First-principles data

ZnAl2Br8 [C2/m] by r²SCAN+rVV10 → magnitude of the Al quadrupole coupling constant 4.98 MHz, highest ν<sub>NQR</sub>(Al) 1.37 MHz
K4TlCl5 [I4/m] by r²SCAN+rVV10 → B/G 2.18, v<sub>l</sub> 3.47 km s⁻¹, speed of sound (transverse waves) 1.85 km s⁻¹, Debye sound velocity v<sub>D</sub> 2.07 km s⁻¹, Debye temperature θ<sub>D</sub> 197 K, κ<sub>ph</sub>,min 0.41 W m⁻¹ K⁻¹